Calculated properties

Compound	Symmetry	Theory	Remark	Volume [Å3/atom]
Sn2GeSi	P-4m2, no. 115	SOGGA	-	27
In4Bi3SbS4	P1, no. 1	HSE06+D3(BJ)	doubtful: it relaxed to a cell whose proportions differ from the given one's by over 8%	27
In2TaNbO8	P2, no. 3	LDA	-	12
MgCd2ZnTe4	Pmm2	PBEsol	-	32